an isolated slab with 6 metal-atom layers built from bulk ferroelectric Pca21 Hf0.5Zr0.5O2 in the (100) orientation (polar axis c, Hf and Zr in alternate planes, 1×2 cell, bare, doped with 1 Si for Hf per 51 Å² cell, dopants in the outermost cation layer at the face with the lower vacuum level before doping) was studied in PBEsol on r2SCAN+rVV10 geometries (remark: the same calculation in r2SCAN+rVV10 missed its lab check; the doped film is only metastable; includes the doped film's leaving its phase with the dopants in the middle), where its segregation energy from the film's middle (negative if favorable) equals -0.217 eV per Si.
a slab model of the monoclinic ZrO2 (-111) surface (P21/c, free-standing, 6 cation layers) (bare, doped with 1 Si for Zr per 44 Å² cell, dopants in the outermost cation layer) was studied in r2SCAN+rVV10 (remark: this method missed its lab check), where its segregation energy from the film's middle (negative if favorable) equals -1.146 eV per Si.